DFT results

With r2SCAN, we obtain for the (001) Fe$_{3}$Y$_{4}$B$_{6}$ surface (space group C2/m, monoclinic) (top layer a half layer of Fe, then 2 Y) an outward displacement of the outermost Fe atoms relative to the slab centre of -0.26 Å.
With DD-RSH-CAM, we obtain for an O vacancy (VO) in clinopyroxene ZnCaGe$_{2}$O$_{6}$ (space group C2/c, monoclinic) (Wyckoff site 8f, x = 0.14, y = 0.26, z = 0.66) (remark: further charges may be stable) a (0/2+) charge transition level above the VBM of 4.02 eV and a (0/2+) charge transition level below the CBM of 2.33 eV.
Calculations on a Ta vacancy (VTa) in double perovskite TaNdSr$_{2}$O$_{6}$ (growth conditions most conducive to defect formation) with r²SCAN with HSE06 band edges yield a defect formation energy of the +3 charge state for E$_{F}$ at the valence band edge of 2.87 eV, a defect formation energy of the +2 charge state for E$_{F}$ at the valence band edge of 4.18 eV, a defect formation energy of the 0 charge state for E$_{F}$ at the valence band edge of 7.40 eV, a defect formation energy of the -1 charge state for E$_{F}$ at the valence band edge of 9.08 eV, a defect formation energy of the -3 charge state for E$_{F}$ at the valence band edge of 13.17 eV and a defect formation energy of the -5 charge state for E$_{F}$ at the valence band edge of 17.89 eV.
With r2SCAN, we obtain for the (11-26) surface of Ni6ZnAl8 (space group R-3) (ending in Ni6ZnAl8 over Ni6ZnAl8) an outward displacement of the outermost Ni atoms relative to the slab centre of -0.09 Å and an outward displacement of the outermost Zn atoms relative to the slab centre of 0.17 Å.
With HSE06, we obtain for Cl on the O site ($\mathrm{Cl_{O}}$) in brannerite-type V$_{2}$ZnO$_{6}$ (4i position, fractional coordinates 0.35, 0, 0.89) a ZPL position for hole capture by a center of charge 0 of 2.11 eV, a Franck–Condon shift for hole capture at charge 0 of 0.84 eV, an average phonon energy for hole capture in charge state 0 of 87 meV, a HR factor S, lower limit (h⁺ capture, charge state 0) of 9.7, a classical nonradiative hole-trapping barrier (defect charge 0 before capture) of 0.47 eV and a luminescence band maximum for radiative capture of a hole by the defect with charge 0 of 1.27 eV.
Calculations on a H interstitial ($\mathrm{H_{i}}$) in weberite-type TaY$_{3}$O$_{7}$ (space group C222$_{1}$, orthorhombic) with r²SCAN with HSE06 band edges yield a (1-/1+) charge transition level above the VBM of 3.20 eV and a (1-/1+) charge transition level below the CBM of 1.95 eV.
Calculations on a random alloy of Nb1.25Bi0.75O5 (space group C2/c) with r2SCAN yield a volume of 13 Å³/atom.
Calculations on W vacancy in WMoSe4 (space group Cmm2) with r²SCAN+rVV10 with HSE06 band edges yield a (1-/0) charge transition level above the VBM of 0.53 eV, a (1-/0) charge transition level below the CBM of 0.97 eV, a (2-/1-) charge transition level above the VBM of 0.92 eV, a (2-/1-) charge transition level below the CBM of 0.58 eV, a (3-/2-) charge transition level above the VBM of 1.25 eV and a (3-/2-) charge transition level below the CBM of 0.25 eV.
With HSE06, we obtain for the complex formed by a substitutional Ge impurity and a N interstitial ($\mathrm{Ge_{Si}}$–$\mathrm{N_{i}}$) in Si-I (remark: shallow levels aren't counted) a most positive stable charge state of 1 e and a most negative stable charge state of -1 e.
With r²SCAN+rVV10 with HSE06 band edges, we obtain for a Se vacancy (VSe) in spinel MgY$_{2}$Se$_{4}$ (growth conditions most conducive to defect formation) (remark: further charges may be stable) a defect formation energy with E$_{F}$ halfway between the VBM and CBM of 0.73 eV.
With r2SCAN, we obtain for the complex formed by Ca on the Hf site and Sr on the Hf site (CaHf–SrHf) in m-HfO$_{2}$ (remark: the host may rearrange around Ca_Hf–Sr_Hf(-2)) a metastable (3-/2-) charge transition level above the VBM of 1.45 eV.
Calculations on Cl on the O site (ClO) in BiSrO$_{3}$ (space group C2/c, monoclinic) (8f (0.08, 0.23, 0.06), at equilibrium with the competing phases the host would decompose into) with r²SCAN with HSE06 band edges (remark: further charges may be stable) yield a defect formation energy of the +1 charge state for E$_{F}$ at the valence band edge of 1.60 eV and a defect formation energy of the -1 charge state for E$_{F}$ at the valence band edge of 3.80 eV.
With r2SCAN, we obtain for the (10$\bar{1}$) Ga$_{3}$Sr$_{3}$N$_{5}$ surface (space group P$\bar{1}$, triclinic) (top layer Sr, then Ga) an outward displacement of the outermost Sr atoms relative to the slab centre of -0.14 Å.
Calculations on the (010) Ga$_{2}$NiY surface (space group Cmcm, orthorhombic) (top layer Y, then 2 Ga) with r2SCAN yield an outward displacement of the outermost Y atoms relative to the slab centre of -0.17 Å.
With HSE06, we obtain for antisite Se on the F sublattice (SeF) in AgBaSeF (space group P4/nmm, tetragonal) (remark: further charges may be stable) a (1-/0) charge transition level above the VBM of 0.56 eV and a (1-/0) charge transition level below the CBM of 1.70 eV.
Calculations on the (100) Nb$_{11}$Ta surface (space group Immm, orthorhombic) (top layer Nb11Ta, then Nb11Ta) with r2SCAN yield a surface formation energy of 2.3 J/m2.